DFT results

DFT-r2SCAN gives a (100) slab of rubidium zinc phosphate (RbZnPO4) [P2_1, no. 4] a γ_surf of 0.47 J m⁻².
r2SCAN with independent particles and HSE06's gap, where absorption reaches 1 per μm predicts that β-magnesium molybdate [C2/m, no. 12] (remark: by direct transitions alone, 0.13 eV above the indirect gap) has an E(α = 1 μm⁻¹) of 5.52 eV.